r2SCAN gives Al1 B18 Ti8 (P6/mmm) a density of 4.38 g/cm^3, a decomposition energy (negative if stable) of 7 meV per atom, a cohesive energy per atom of 6.64 eV per atom and an electronic DOS g(EF) of 0.11 per eV per atom. r2SCAN predicts that C15 TaCo2 (Fd-3m) has a modulus of rigidity of 101 GPa and a Young modulus of 264 GPa. PBEsol gives a dilute Cu solute in HfTaNbC3 (Imm2) an enthalpy of solution of Cu of 2.89 eV, an enthalpy of dissolution per Cu atom at saturation of 2.89 eV, a Cu solute misfit volume ΔV of 8.5 Å^3 and a solution enthalpy difference (at saturation minus from the element) of 0.00 eV. r2SCAN+rVV10 predicts that B5 C1 P5 Si1 (P3m1) has a theoretical energy gap of 0.94 eV. r2SCAN+rVV10 predicts that PbBi25MnThTe7Se11S3 (P1) has a volume of 31.8 Å^3/atom. r2SCAN+rVV10 predicts that Hf4 N6 Sr1 (Cmcm) has an elongation of the Wulff shape of 1.29, an equilibrium morphology flatness of 1.09, an area fraction of the dominant facet family in the Wulff shape of 48 %, an average surface energy γ_avg of the Wulff particle of 1.92 J/m^2, a formation energy of a 5 nm nanoparticle of -1.681 eV per atom and an ECS sphericity of 0.86. r2SCAN+rVV10 predicts that the (001) face of Bi2 Cu1 Nd1 (P4/nmm) (remark: perhaps lowered by a distortion) has a surface energy σ of 0.86 J/m^2. r2SCAN predicts that N12 Ni11 Sn1 Zr36 (Pmm2) has a net magnetization of 0.00 μ_B/atom.